DFT results

compound	symmetry	case	method	remark	result
cubic RuPu(110) surface	Pm-3m, #221	slab thickness = 7.0 Å	PBEsol	doubtful	density of states N(E) averaged over approximately EF ± 0.2 eV 2.979 states/eV per atom; spin polarization around the Fermi energy 71.93 %; maximum local spin moment 4.860 Bohr magnetons
BaLaPd2P2	P-3m1	(11-20) surface, 10.5 Å film	r2SCAN+SOC	-	density of states N(E) averaged over approximately EF ± 0.2 eV 0.459 states/eV per atom
orthorhombic PdBa2O3(001) surface	Immm, #71	slab thickness = 19.8 Å	PBEsol	-	density of states N(E) averaged over approximately EF ± 0.2 eV 0.137 states/eV per atom
tetragonal ordered Ta0.8Nb0.2Ir	P4/mmm, #123	-	PBEsol	-	density of states N(E) averaged over approximately EF ± 0.2 eV 0.765 states/eV per atom; isotropic shear modulus μ (Hill approximation) 125.8 GPa; Hill-averaged Young's modulus 330.5 GPa; elastic stiffness coefficient c11 499.3 GPa; elastic stiffness coefficient c12 151.4 GPa; elastic stiffness coefficient c13 215.4 GPa
CuAu3	-	(0001) slab, ~12 Å slab cut parallel to {0001} of the hexagonal parent structure, with Ag occupying the outermost Au sites	r²SCAN	doubtful	density of states N(E) averaged over approximately EF ± 0.2 eV 0.416 states/eV per atom
orthorhombic Ag3Co5(100) surface	Imm2, #44	slab thickness = 6.6 Å	r²SCAN	-	density of states N(E) averaged over approximately EF ± 0.2 eV 0.559 states/eV per atom; spin polarization around the Fermi energy -52.32 %; maximum local spin moment 2.157 Bohr magnetons
Hf2ZrC3	I4/mmm	(100) surface, 9.8 Å film	r2SCAN+SOC	-	density of states N(E) averaged over approximately EF ± 0.2 eV 0.253 states/eV per atom
hexagonal Cu2Nb(11-20) surface	P6/mmm, #191	slab thickness = 10.6 Å	WC	-	density of states N(E) averaged over approximately EF ± 0.2 eV 0.745 states/eV per atom